Computed values

## α-cesium tetraiodocadmate
GGA-PBEsol results
formation energy from the elements: -1.33 eV atom⁻¹

## In2Ga2AsSb3 (P3m1)
PET-OMat-S (machine-learned potential) results
polycrystalline shear modulus in the Voigt-Reuss-Hill approximation: 19.53 GPa
Young's modulus (Voigt–Reuss–Hill average): 50.48 GPa
C11: 66.84 GPa
C12: 30.60 GPa
C13: 21.43 GPa
C33: 84.44 GPa

## TiCoNi2 (P4/mmm), -1% biaxial strain in the (001) plane
GGA-PBEsol results
volume: 11.0 Å3/atom

## Mo2SSe3 (Cm)
r2SCAN+rVV10 results
density: 6.115 g/cm^3
average nearest-neighbor distance: 2.483 Å
lattice parameter a: 11.77 Å
b lattice parameter: 6.520 Å
unit cell dimension c: 8.693 Å
cell angle beta (conventional cell): 131.4 °

## Cd2Sc3AlO8 (R-3m)
SevenNet-l3i5 (machine-learned potential) results
lowest Γ-point phonon frequency excluding acoustic modes (imaginary reported as negative): 115.1 cm^-1

## Tl2MnSiSe4 (I-42m)
DFT-LDA results
remark: doubtful: it includes the strain energy of another functional's geometry
formation energy from the elements: -0.32 eV atom⁻¹

## PbZnSSe (P63mc)
HSE results
density: 5.546 g/cm^3
average nearest-neighbor distance: 2.531 Å
lattice parameter a: 4.094 Å
unit cell dimension c: 15.83 Å
average distance from the Pb site to its 4 nearest neighbors: 2.894 Å

## Ba3SiAlSn2 (Imm2), on the lattice of Ba3GaAlSn2
r²SCAN results
average nearest-neighbor distance: 3.050 Å
average distance from the Si site to its 3 nearest neighbors: 2.666 Å

## TmCd3 (Pm-3m)
HSE results
calculated band gap: 0.00 eV

## Ta2Ir5Mn (Amm2)
BEEF-vdW results
remark: doubtful: it includes the strain energy of another functional's geometry
formation energy from the elements: -0.57 eV atom⁻¹

## Co9ZnGa2 (P4/mmm)
PBEsol+DMFT results
largest long-lived d-shell local moment in the paramagnetic state: 0.866 μB
maximum instantaneous local moment of a d shell: 1.582 μB
ratio of the quasiparticle effective mass to the band mass: 2.455

## Ni7Ge (P-6m2)
HISS results
magnetic moment: 0.66 μB/atom

## La2AuCdSi2 (P-6m2)
HSE results
remark: doubtful: it includes the strain energy of another functional's geometry
formation energy from the elements: -0.73 eV atom⁻¹

## silicon diselenide (Fd-3m)
r2SCAN+D3(BJ) results
calculated band gap: 0.00 eV
expt.: SiSe2 (phase not stated): band gap = 2.4 eV

## C4H6Se (C2/c)
r2SCAN+D3(BJ) results
volume: 10.9 Å3/atom

## ZrTi2Pt3Si3 (P3m1), -2% biaxial strain in the (0001) plane
r²SCAN results
electron effective mass m*: 0.50 m0